Relaxed structures from a DFT study of Si on Al's site at the As core of the 30° Shockley partial in AlAs (F-43m)

They can include metastable forms and reference structures, such as a clean host or a free molecule. Learned potentials proposed many of the starting structures, and made any amorphous part.

The defect in the dipole's cell (Al287As288Si, charge +1), relaxed in r2SCAN:
576
Lattice="21.4726 -19.6914 0.9582 20.3661 19.6914 -0.876 0 0 16.0645" pbc="T T T"
As 12.513 9.413 -0.373
Al 14.851 10.229 -0.252
Al 28.768 10.231 -0.314
As 17.219 6.145 -0.204
As 24.187 6.13 -0.176
Al 26.5 6.943 -0.232
Al 19.548 6.955 -0.172
As 19.515 9.411 -0.185
As 26.465 9.401 -0.235
Al 21.837 10.224 -0.181
As 14.877 12.691 -0.226
Al 17.21 13.51 -0.152
Al 24.149 13.497 -0.176
Al 17.302 3.695 -0.138
Al 24.261 3.673 -0.12
As 21.836 12.683 -0.145
As 17.277 15.969 -0.062
As 24.173 15.958 -0.097
Al 22.071 0.4 0.025
Al 19.608 16.806 -0.04
Al 15.252 0.442 0.058
Al 26.909 -2.863 0.222
As 12.97 -0.443 0.156
Al 13.006 -2.948 0.293
As 29.343 -6.955 0.383
As 31.693 -3.599 0.37
Al 10.741 -6.322 0.463
Al 31.671 -6.083 0.475
As 10.771 -3.901 0.465
As 8.399 -7.015 0.592
Al 6.102 -2.907 0.709
Al 34.048 -2.82 0.828
As 6.182 -0.432 0.865
Al 3.927 0.442 0.968
As 41.283 -0.422 1.067
Al 38.98 0.411 1.13
As 34.213 -0.377 1.226
As 4.239 2.887 1.21
Al 6.587 3.7 1.27
As 6.652 6.154 1.374
Al 34.545 3.747 1.476
As 34.585 6.198 1.512
As 32.238 3.019 1.634
Al 8.997 6.933 1.557
Al 11.347 10.266 1.611
As 9.624 -0.592 1.732
As 11.466 2.748 1.696
As 13.698 6.121 1.713
Al 29.955 7.003 1.657
As 29.937 9.452 1.675
Al 13.805 3.667 1.798
Al 27.726 3.679 1.827
As 20.711 6.136 1.843
As 27.663 6.141 1.769
Al 16.039 6.949 1.792
Al 23.03 6.949 1.832
As 16.019 9.408 1.768
As 22.996 9.408 1.822
Al 18.35 10.226 1.821
Al 25.311 10.219 1.782
As 25.304 12.68 1.815
As 30.08 -0.432 1.918
As 18.463 2.865 1.893
As 25.421 2.857 1.893
Al 20.786 3.68 1.903
As 18.364 12.687 1.857
Al 20.687 13.508 1.874
Al 23.057 16.803 1.938
As 23.254 -0.422 2.036
Si 11.764 0.382 2.019
Al 25.563 0.4 2.003
As 20.741 15.969 1.96
As 16.317 -0.418 2.095
Al 18.625 0.414 2.05
As 18.761 -16.817 2.209
Al 21.074 -15.985 2.171
As 21.142 -13.525 2.247
Al 21.14 -6.149 2.249
As 21.08 -3.692 2.178
Al 16.451 -2.878 2.206
Al 23.399 -2.876 2.182
Al 16.526 -12.691 2.308
Al 23.463 -12.705 2.256
As 16.53 -10.233 2.331
As 23.49 -10.245 2.282
Al 18.844 -9.423 2.285
Al 25.816 -9.429 2.326
As 18.823 -6.964 2.266
As 25.811 -6.97 2.296
Al 14.183 -6.182 2.348
As 14.15 -3.715 2.302
As 28.098 -3.691 2.271
Al 30.422 -2.832 2.307
Al 32.213 0.666 2.302
Al 28.14 -6.149 2.367
Al 9.582 -3.03 2.402
As 30.498 -10.283 2.47
Al 11.893 -9.458 2.464
As 11.879 -7.005 2.495
As 32.841 -6.948 2.514
Al 7.245 -6.202 2.612
Al 35.185 -6.158 2.729
As 7.265 -3.739 2.667
As 35.241 -3.699 2.816
Al 7.49 0.449 2.764
Al 37.595 -2.885 2.911
As 2.847 -0.423 2.977
Al 0.552 0.421 3.034
As 37.821 -0.431 3.116
Al 35.518 0.372 3.216
As 7.816 2.844 3.27
As 35.666 2.856 3.445
Al 33.432 6.992 3.54
Al 10.181 3.576 3.636
As 10.191 6.057 3.584
As 12.514 9.413 3.641
Al 31.144 3.821 3.675
As 31.102 6.256 3.662
Al 12.514 6.941 3.7
Al 28.779 10.242 3.698
As 14.96 2.868 3.847
As 28.888 2.857 3.824
As 17.215 6.138 3.815
As 24.193 6.135 3.838
Al 19.545 6.953 3.845
Al 26.505 6.955 3.781
As 19.517 9.41 3.83
As 26.472 9.414 3.78
Al 14.849 10.235 3.765
Al 21.84 10.227 3.835
As 14.869 12.698 3.791
Al 24.164 13.508 3.839
As 21.95 2.858 3.92
Al 17.298 3.686 3.887
Al 24.261 3.676 3.894
As 21.848 12.689 3.87
Al 17.203 13.511 3.867
As 24.219 15.975 3.914
As 26.688 -0.424 4.045
Al 15.103 0.43 4.048
Al 22.097 0.403 4.034
Al 28.993 0.379 3.963
As 17.259 15.971 3.962
Al 19.588 16.804 3.98
As 12.721 -0.397 4.114
As 19.794 -0.419 4.053
As 22.223 -16.81 4.173
Al 17.6 -15.994 4.231
Al 24.549 -15.979 4.183
As 17.61 -3.697 4.212
As 24.574 -3.697 4.213
Al 19.919 -2.875 4.178
Al 26.899 -2.87 4.246
As 17.667 -13.528 4.301
As 24.625 -13.521 4.267
Al 19.981 -12.706 4.263
Al 26.955 -12.702 4.332
As 20 -10.243 4.291
As 26.995 -10.24 4.347
Al 22.32 -9.426 4.287
As 15.355 -6.975 4.342
As 22.305 -6.967 4.266
Al 17.665 -6.156 4.276
Al 24.631 -6.154 4.29
Al 12.946 -2.898 4.269
As 13.069 -10.254 4.441
Al 15.374 -9.432 4.352
As 29.346 -6.95 4.399
As 31.708 -3.59 4.382
Al 29.331 -9.425 4.452
Al 10.688 -6.161 4.488
Al 31.676 -6.078 4.488
As 10.643 -3.659 4.507
As 8.393 -6.992 4.608
Al 6.171 -2.897 4.724
Al 34.086 -2.85 4.83
As 6.438 -0.43 4.825
Al 4.088 0.417 4.948
Al 32.283 0.665 4.892
As 41.217 -0.423 5.095
Al 38.918 0.414 5.167
As 4.265 2.873 5.217
As 34.424 -0.444 5.26
Al 6.604 3.688 5.283
As 6.663 6.146 5.378
Al 34.569 3.752 5.477
As 34.593 6.202 5.53
Al 9.006 6.93 5.561
Al 11.347 10.269 5.625
As 11.399 2.802 5.717
As 32.281 2.997 5.655
As 13.698 6.126 5.733
Al 29.949 7.013 5.686
As 29.935 9.46 5.695
Al 13.749 3.668 5.822
Al 27.716 3.683 5.817
As 27.659 6.145 5.782
Al 23.03 6.945 5.847
Al 16.037 6.951 5.809
As 16.021 9.41 5.782
As 22.992 9.402 5.838
Al 18.352 10.227 5.836
Al 25.307 10.21 5.799
As 25.292 12.667 5.836
As 18.468 2.863 5.91
As 25.413 2.857 5.906
Al 20.788 3.678 5.92
As 20.711 6.133 5.858
As 18.368 12.686 5.869
Al 20.69 13.509 5.885
Al 23.063 16.809 5.938
As 16.305 -0.419 6.04
As 30.276 -0.365 5.961
Al 18.616 0.411 6.029
Al 25.53 0.4 6.035
As 20.747 15.97 5.965
As 23.23 -0.425 6.066
As 18.745 -16.815 6.227
Al 21.062 -15.983 6.189
As 21.075 -3.692 6.202
Al 16.438 -2.876 6.201
Al 23.394 -2.878 6.202
As 21.137 -13.523 6.265
Al 16.531 -12.687 6.324
Al 23.458 -12.697 6.274
As 23.491 -10.237 6.299
Al 18.845 -9.42 6.305
Al 25.819 -9.421 6.344
As 18.82 -6.962 6.29
As 25.82 -6.96 6.313
Al 14.18 -6.166 6.341
Al 21.138 -6.15 6.269
As 14.132 -3.696 6.267
As 28.124 -3.669 6.284
Al 30.453 -2.795 6.319
Al 11.611 0.408 6.257
As 16.532 -10.23 6.354
Al 11.893 -9.46 6.447
As 11.882 -7.009 6.442
Al 28.151 -6.133 6.382
As 30.501 -10.285 6.479
As 32.838 -6.946 6.53
Al 7.231 -6.222 6.641
Al 9.525 -3.013 6.64
As 7.225 -3.773 6.723
Al 35.181 -6.156 6.755
As 35.228 -3.696 6.858
Al 37.579 -2.877 6.939
As 2.872 -0.415 6.923
Al 0.571 0.421 7.003
Al 7.353 0.45 6.969
As 37.77 -0.419 7.175
As 9.521 -0.606 7.254
Al 35.468 0.434 7.305
As 7.778 2.865 7.308
As 35.665 2.893 7.474
Al 10.157 3.621 7.646
As 10.175 6.093 7.612
Al 33.426 7.001 7.554
Al 31.122 3.757 7.666
As 31.111 6.21 7.668
Al 12.509 6.952 7.714
As 12.515 9.423 7.657
Al 28.767 10.231 7.718
As 14.969 2.865 7.849
As 28.854 2.882 7.83
As 17.22 6.145 7.829
Al 26.499 6.942 7.8
As 19.515 9.411 7.847
As 26.464 9.4 7.797
Al 14.853 10.234 7.78
As 14.879 12.695 7.805
Al 29.028 0.431 7.914
As 21.946 2.855 7.94
Al 17.292 3.693 7.896
Al 24.26 3.672 7.913
As 24.186 6.129 7.856
Al 19.547 6.955 7.86
Al 21.836 10.223 7.851
As 21.834 12.682 7.887
Al 17.212 13.512 7.88
Al 24.147 13.496 7.856
As 24.168 15.957 7.933
As 26.725 -0.414 8.033
As 17.277 15.971 7.97
Al 19.608 16.807 7.992
As 12.984 -0.458 8.119
As 19.747 -0.415 8.072
Al 15.231 0.423 8.062
Al 22.063 0.399 8.057
As 22.228 -16.81 8.18
Al 24.555 -15.98 8.187
As 17.583 -3.686 8.226
As 24.583 -3.691 8.227
Al 19.898 -2.87 8.194
Al 17.607 -15.986 8.256
As 17.67 -13.522 8.321
As 24.629 -13.522 8.274
Al 19.983 -12.702 8.282
Al 26.962 -12.712 8.341
As 20.003 -10.241 8.309
Al 22.323 -9.424 8.305
As 22.31 -6.964 8.283
Al 17.648 -6.147 8.293
Al 24.635 -6.149 8.306
Al 13.006 -2.923 8.302
Al 26.909 -2.864 8.256
As 26.996 -10.248 8.36
Al 15.36 -9.421 8.367
As 15.333 -6.958 8.355
As 29.344 -6.955 8.414
As 31.694 -3.599 8.402
As 13.048 -10.231 8.457
Al 29.331 -9.43 8.465
Al 10.739 -6.314 8.495
Al 31.672 -6.082 8.506
As 10.775 -3.899 8.5
As 8.398 -7.016 8.624
Al 6.096 -2.901 8.744
Al 34.048 -2.819 8.86
As 6.145 -0.427 8.889
Al 3.905 0.447 8.995
As 41.282 -0.422 9.099
Al 38.98 0.411 9.163
As 4.234 2.89 9.241
As 34.215 -0.376 9.259
Al 6.588 3.695 9.307
As 6.653 6.152 9.407
Al 34.546 3.748 9.509
As 34.585 6.199 9.544
Al 8.996 6.943 9.588
Al 11.348 10.271 9.643
As 11.442 2.823 9.696
As 32.238 3.02 9.667
As 13.709 6.145 9.743
Al 29.954 7.003 9.689
As 29.937 9.452 9.707
As 9.594 -0.614 9.786
Al 13.765 3.69 9.818
As 27.663 6.14 9.802
Al 16.043 6.961 9.823
As 16.024 9.418 9.8
Al 25.308 10.214 9.814
As 25.297 12.672 9.846
As 18.458 2.863 9.925
As 25.42 2.856 9.926
Al 20.78 3.678 9.936
Al 27.725 3.678 9.86
As 20.708 6.134 9.876
Al 23.028 6.946 9.865
As 22.993 9.404 9.855
Al 18.353 10.231 9.853
As 18.366 12.691 9.89
Al 20.688 13.509 9.906
As 30.081 -0.432 9.951
Al 25.558 0.399 10.035
As 20.74 15.97 9.993
Al 23.056 16.803 9.969
As 16.295 -0.412 10.126
As 23.247 -0.422 10.069
Al 11.781 0.408 10.066
Al 18.604 0.412 10.082
As 18.76 -16.816 10.241
Al 21.072 -15.985 10.203
As 21.074 -3.689 10.21
Al 16.435 -2.869 10.237
Al 23.395 -2.876 10.214
As 21.143 -13.525 10.28
Al 16.525 -12.686 10.34
Al 23.464 -12.705 10.289
As 23.491 -10.245 10.315
Al 18.842 -9.419 10.318
As 18.818 -6.96 10.299
As 25.812 -6.97 10.328
Al 21.136 -6.147 10.281
As 14.134 -3.701 10.33
As 28.099 -3.693 10.303
Al 30.423 -2.833 10.339
Al 32.214 0.667 10.334
As 16.527 -10.227 10.364
Al 25.818 -9.429 10.358
Al 14.176 -6.165 10.378
Al 28.142 -6.151 10.399
Al 9.557 -3.017 10.424
As 30.497 -10.274 10.502
Al 11.892 -9.456 10.496
As 11.878 -7.004 10.526
As 32.842 -6.944 10.546
Al 7.236 -6.21 10.643
As 7.251 -3.757 10.699
Al 35.186 -6.156 10.761
As 35.243 -3.697 10.849
Al 7.499 0.419 10.77
Al 37.596 -2.884 10.944
As 2.843 -0.423 11.012
As 37.823 -0.43 11.15
Al 0.55 0.421 11.069
Al 35.52 0.373 11.249
As 7.816 2.827 11.297
As 35.666 2.856 11.477
Al 10.179 3.602 11.626
As 10.183 6.08 11.624
Al 33.432 6.994 11.573
Al 31.144 3.821 11.708
As 31.102 6.256 11.694
Al 12.513 6.948 11.726
As 12.515 9.42 11.674
Al 28.778 10.24 11.73
As 17.214 6.137 11.845
Al 26.504 6.954 11.814
As 26.47 9.412 11.812
Al 14.85 10.238 11.797
As 14.87 12.702 11.824
As 14.945 2.862 11.863
As 28.888 2.857 11.856
Al 17.281 3.682 11.914
Al 24.258 3.675 11.926
As 24.192 6.133 11.87
Al 19.543 6.951 11.877
As 19.517 9.409 11.863
Al 21.839 10.226 11.867
As 21.847 12.688 11.902
Al 17.204 13.513 11.9
Al 24.163 13.506 11.871
As 24.217 15.973 11.947
Al 28.993 0.378 11.995
As 21.947 2.857 11.952
As 17.261 15.972 11.995
Al 19.59 16.805 12.013
As 19.781 -0.418 12.087
As 26.687 -0.424 12.076
Al 15.085 0.417 12.103
Al 22.087 0.402 12.067
As 22.222 -16.809 12.205
Al 24.548 -15.979 12.214
As 17.601 -3.691 12.243
As 24.573 -3.697 12.243
Al 19.911 -2.873 12.211
As 12.749 -0.429 12.214
Al 17.6 -15.994 12.263
As 17.667 -13.527 12.332
As 24.626 -13.521 12.3
Al 19.981 -12.705 12.295
As 19.999 -10.243 12.322
Al 22.32 -9.426 12.319
As 22.304 -6.966 12.297
Al 17.659 -6.15 12.31
Al 24.63 -6.154 12.322
Al 12.952 -2.885 12.324
Al 26.898 -2.871 12.278
Al 26.957 -12.703 12.363
As 26.996 -10.241 12.38
Al 15.371 -9.424 12.385
As 15.348 -6.964 12.375
As 29.347 -6.951 12.433
As 31.708 -3.59 12.415
As 13.068 -10.252 12.473
Al 29.332 -9.426 12.488
Al 10.685 -6.156 12.517
Al 31.677 -6.078 12.522
As 10.643 -3.66 12.526
As 8.392 -6.995 12.638
Al 6.17 -2.902 12.751
Al 34.086 -2.85 12.863
As 6.441 -0.435 12.85
Al 32.284 0.665 12.924
Al 4.095 0.414 12.979
As 41.22 -0.423 13.133
Al 38.921 0.414 13.201
As 4.265 2.87 13.247
As 34.424 -0.443 13.293
Al 6.606 3.683 13.296
As 6.662 6.142 13.412
Al 34.569 3.752 13.51
As 34.593 6.202 13.562
Al 9.004 6.927 13.601
As 11.401 2.8 13.728
As 32.281 2.997 13.687
Al 29.949 7.013 13.719
As 29.935 9.46 13.728
Al 11.347 10.267 13.659
Al 13.747 3.669 13.837
Al 27.716 3.683 13.848
As 13.698 6.127 13.761
As 27.659 6.145 13.815
Al 16.036 6.951 13.838
As 16.021 9.41 13.813
Al 25.307 10.211 13.831
As 18.464 2.862 13.936
As 25.413 2.857 13.938
Al 20.785 3.677 13.95
As 20.71 6.133 13.891
Al 23.029 6.945 13.879
As 22.992 9.402 13.871
Al 18.352 10.227 13.868
As 18.368 12.687 13.902
As 25.293 12.668 13.868
Al 20.691 13.509 13.918
As 30.276 -0.365 13.993
As 20.749 15.97 13.999
Al 23.066 16.808 13.97
As 16.301 -0.419 14.095
As 23.229 -0.426 14.095
Al 18.613 0.41 14.073
Al 25.529 0.4 14.065
Al 21.063 -15.984 14.222
As 21.075 -3.693 14.232
Al 16.44 -2.876 14.242
Al 23.393 -2.878 14.233
As 18.746 -16.815 14.259
As 21.138 -13.523 14.296
Al 23.458 -12.698 14.306
As 23.491 -10.238 14.33
Al 18.844 -9.421 14.336
As 18.82 -6.962 14.319
As 25.819 -6.96 14.344
Al 21.137 -6.15 14.3
As 14.133 -3.695 14.319
As 28.124 -3.67 14.315
Al 11.643 0.41 14.276
Al 16.531 -12.687 14.355
As 16.531 -10.23 14.384
Al 25.819 -9.421 14.376
Al 14.179 -6.166 14.385
Al 28.151 -6.133 14.415
Al 30.452 -2.795 14.351
As 30.5 -10.287 14.52
Al 11.893 -9.459 14.479
As 11.88 -7.008 14.473
As 32.838 -6.947 14.565
Al 7.234 -6.223 14.67
Al 9.535 -3.022 14.654
Al 35.181 -6.157 14.788
As 7.231 -3.771 14.752
As 35.228 -3.696 14.891
Al 37.579 -2.878 14.972
As 2.886 -0.416 14.961
Al 0.58 0.42 15.04
Al 7.362 0.443 14.989
As 37.77 -0.42 15.208
As 9.548 -0.601 15.265
Al 35.468 0.434 15.337
As 7.769 2.857 15.335
As 35.665 2.893 15.506
Al 10.144 3.586 15.648
Al 33.426 7.001 15.586
Al 31.122 3.757 15.698
As 10.18 6.065 15.658
As 31.111 6.21 15.7
Al 12.51 6.94 15.744
Al 29.029 0.432 15.945
As 14.973 2.869 15.873
As 28.854 2.882 15.862
As 21.947 2.855 15.97
As 19.758 -0.417 16.106
As 26.726 -0.414 16.063
As 22.231 -16.811 16.212
Al 24.558 -15.983 16.218
Al 19.905 -2.872 16.227
Al 17.607 -15.987 16.288
As 24.628 -13.524 16.307
Al 19.983 -12.703 16.314
As 20.004 -10.242 16.339
Al 22.323 -9.424 16.336
As 22.311 -6.965 16.313
Al 17.653 -6.152 16.326
Al 24.635 -6.149 16.337
As 17.592 -3.691 16.259
As 24.583 -3.691 16.257
As 17.67 -13.523 16.351
Al 26.96 -12.713 16.371
As 26.995 -10.248 16.393
Al 15.363 -9.428 16.399
As 15.338 -6.966 16.389
As 13.048 -10.232 16.489
Al 29.33 -9.43 16.501
